* HfZn2Ga2 (Cmcm), (001) surface, 7.7 Å film: r²SCAN work function φ 4.38 eV
* Ge$_{2}$Pd$_{3}$SiTi$_{3}$ (P$\bar{6}$2m, No. 189): SevenNet-l3i5 (machine-learned potential) atomic volume 15.5 Å³ per atom
* SnGa2O4 (Ama2), Cl substituting for O (site 1 of 3), 1 in 24: HSE (remark: doubtful: it includes the strain energy of another functional's geometry) substitutional energy 3.81 eV
* yttrium scandium gallium carbide (YSc$_{2}$GaC) (P4/mmm, No. 123): HSEsol atomic volume 19.1 Å³ per atom
* Ta4B3Sn (P63/mmc): TASK density of states within about 0.4 eV of the Fermi energy 0.219 states/eV per atom
* rubidium iridium oxide (Rb$_{4}$IrO$_{4}$) (C2/m, No. 12): r²SCANh calculated largest E$_{g}$ near the Fermi energy 1.960 eV, calculated occupied-unoccupied gap 1.960 eV, maximum local spin moment 1.410 μ_B
* Y-Cu-Al compound Y$_{3}$CuAl$_{5}$ (P$\bar{6}$2m, No. 189), (10$\bar{1}$0) facet, 6.0 Å film: PET-MAD-S 1.6 (machine-learned potential) specific surface energy 1.47 J m-2
* copper thallium aluminum selenide (Cu$_{2}$TlAlSe$_{4}$) (I$\bar{4}$, No. 82), substitutional Sn on the Al site, 1 in 4: PET-MAD-S 1.6+D3(BJ) (machine-learned potential) substitutional energy 1.81 eV
* NiAs-type CuSn: mBEEF density of states within about 0.4 eV of the Fermi energy 0.331 states/eV per atom
* Ta-Ru compound TaRu$_{3}$ (P6$_{3}$/mmc, No. 194), neutral missing Ru atom, 24-atom cell, Ru-rich: TM (remark: doubtful: it includes the strain energy of another functional's geometry) defect formation enthalpy ΔH$_{f}$ 2.61 eV
* V-Cr compound V$_{2}$Cr$_{3}$ (I4/mmm, No. 139), neutral antisite Cr on the vanadium sublattice, 25-atom cell: r²SCAN density of states within about 0.4 eV of the Fermi energy 0.674 states/eV per atom
* Ge2STe (P21/m), (110) surface, 16.4 Å film: HSEsol+SOC electron affinity (EA) 4.17 eV
* Mg-Pt-Al compound Mg$_{2}$Pt$_{3}$Al (Cmmm, No. 65), substitutional Cu on the Mg site (site 3 of 3), 1 in 12: HSE substitutional energy 0.96 eV
* Mg5HfAu6 (C2/m), (100) surface, 13.9 Å film: MACE-MPA-0 (machine-learned potential) specific surface energy 0.69 J m-2
* barium iron niobate (Fm$\bar{3}$m, No. 225): DFT-LDA (remark: not the ground state; doubtful: the moment doesn't fit the electron count, so bands are partly filled on this k-mesh) maximum local spin moment 3.773 μ_B
* Sr-Ca-Pt-Al compound SrCaPtAl (R3m, No. 160), (11$\bar{2}$0) facet, 6.5 Å film: r²SCAN work function φ 2.97 eV